First-principles data

Within HSE06 on r²SCAN geometries, an O atom (bonded to 2 In and 1 Ga; 1.85 Å from the defect) at an O vacancy holding two H (charge +2; as one H on metal and a hydroxyl; the missing O was bonded to 2 Ga and 1 Zn; nearest metals Ga at 1.8 Å, Zn at 1.9 Å, Ga at 2.4 Å, In at 2.8 Å and Zn at 3.6 Å) in amorphous InGaZnO4 (cooled at 270 K/ps) (remark: such values missed their lab check; a learned potential made the glass; includes a lasting rearrangement of the glass; the sign means little, as η is near 1) is found to have a quadrupole coupling C_Q of ¹⁷O of 2.61 MHz.
An O atom (bonded to 3 Ga; 3.62 Å from the defect) at an O vacancy holding one H (charge -1; as H on metal; the missing O was bonded to 3 Ga; nearest metals Ga at 1.1 Å, Ga at 1.6 Å, Ga at 2.5 Å, Ga at 3.1 Å and Ga at 3.4 Å) in amorphous Ga₂O₃ (a-Ga₂O₃) was studied in DFT-r2SCAN (remark: such values missed their lab check; a learned potential made the glass; metals trap two of the electrons, and in HSE06 such forms are almost never as stable as charge +1), where its quadrupole coupling C_Q of ¹⁷O equals 5.97 MHz and its field-gradient asymmetry η equals 0.03.
An O atom (bonded to 2 In and 2 Zn; to 2 In and 1 Zn without the defect; 3.01 Å from the defect) at interstitial H (charge -1; as a hydroxyl; nearest metals Ga at 2.5 Å, In at 2.7 Å, Ga at 2.8 Å, In at 3.0 Å and Zn at 3.1 Å) in a-In–Ga–Zn–O with cation ratio In:Ga:Zn = 1:1:2 was studied in LAK on r²SCAN geometries (remark: such values missed their lab check; a learned potential made the glass; the structure isn't a minimum in HSE06; metals trap two of the electrons, and in HSE06 such forms are almost never as stable as charge +1; includes a lasting rearrangement of the glass), where its quadrupole coupling C_Q of ¹⁷O equals 2.43 MHz.
An O atom (bonded to 1 Ga and 1 Zn; to 1 In, 1 Ga and 1 Zn without the defect; 2.16 Å from the defect) at an O vacancy (charge +2; the missing O was bonded to 1 In, 2 Ga and 1 Zn; nearest metals In at 2.2 Å, Ga at 2.2 Å, Ga at 2.4 Å, Zn at 3.1 Å and Ga at 3.2 Å) in a-In–Ga–Zn–O with cation ratio In:Ga:Zn = 4:2:3 was studied in DFT-r2SCAN (remark: such values missed their lab check; a learned potential made the glass; the structure isn't a minimum in HSE06; the sign means little, as η is near 1), where its quadrupole coupling C_Q of ¹⁷O equals 4.51 MHz and its field-gradient asymmetry η equals 0.96.